Within DFT (PBEsol), LaYCu2In6 [Amm2] is found to have a formation energy of -0.34 eV per atom. Ba2NiSi3 [Pmm2] was studied in MS-PBEl, where its formation energy equals -0.35 eV per atom.